compound, system, method, remark, isotropic ⁶⁹Ga hyperfine coupling a [MHz], axial ⁶⁹Ga hyperfine coupling b (A∥ = a + 2b) [MHz]
zinc-blende GaAs, "Au_Ga, charge 0, spin 1, about C3v symmetry, nucleus: Ga with 4 As at 2.43 to 2.46 Å, 3.97 Å from the atom with the most spin, mean of 3 alike", DD-PBE0 on HSE06 geometries, "the ground state is unsure; sensitive to the k-mesh; rough, as it's sensitive to the k-mesh; the isotropic part lacks core polarization", 11.0, 2.30